DFT results

CdGeN$_{2}$ (space group Pna2$_{1}$), germanium-site iron, in equilibrium with the competing phases the host would decompose into; r2SCAN with HSE06 band edges (remark: further charges may be stable); formation energy with Fermi level at valence band top (charge +3): -0.02 eV; formation energy with Fermi level at valence band top (charge +2): -0.22 eV
TiSnO4 (space group I41md), Nb on Ti's site, in the growth that favours it most; r2SCAN with HSE06 band edges (remark: further charges may be stable); formation energy with Fermi level at valence band top (charge +1): -2.77 eV; formation energy with Fermi level at valence band top (charge 0): 0.46 eV
HP-clinoenstatite MgSiO$_{3}$, silicon antisite on the magnesium site, 4e (0, 0.1, 0.25), under optimal growth conditions for forming this defect; r2SCAN with HSE06 band edges (remark: further charges may be stable); formation energy with Fermi level at valence band top (charge +1): -0.34 eV